Computed values

According to PBE0-D3(BJ)//ωB97X-D3(BJ), the gas-phase dissociative electron attachment e⁻ + MoCpH → MoCp + H⁻ (remark: not checked against measurements; a ground state's spin is unsure) has a thermochemical threshold energy at 0 K of 2.41 eV.

At the binary-encounter-Bethe (BEB) theory on Hartree-Fock orbitals with an ωB97M-V threshold level, gaseous RhO(OH) (name: hydroxooxorhodium) (remark: not checked against measurements; Hartree-Fock's electronic state may differ from DFT's) shows a total electron-impact ionization cross section at 70 eV of 7.58 Å², a total electron-impact ionization cross section at 100 eV of 7.79 Å², a total electron-impact ionization cross section at 200 eV of 6.77 Å², a total electron-impact ionization cross section at 500 eV of 4.30 Å² and a total electron-impact ionization cross section at 1000 eV of 2.69 Å².

At the HSE06 level, a Si vacancy near the heterointerface of Si₀.₇₅Ge₀.₂₅ coherently grown on Si(001) (site with 4 bonded Si neighbours, 4.8 Å into Si from interface 1) (remark: one site in one model; this method missed its lab check) shows a transition level above valence band of Si (-1/-2) of 0.88 eV and a transition level below conduction band of Si (-1/-2) of 0.25 eV.

According to RPBE//r2SCAN+rVV10, the etch reaction LaF3(s) + 2 HI(g) → LaFI2(g) + 2 HF(g) of solid LaF₃ (space group P-3c1) (remark: only r2SCAN+rVV10 has a lab check's verdict) has an overall reaction energy per atom removed of 2.61 eV.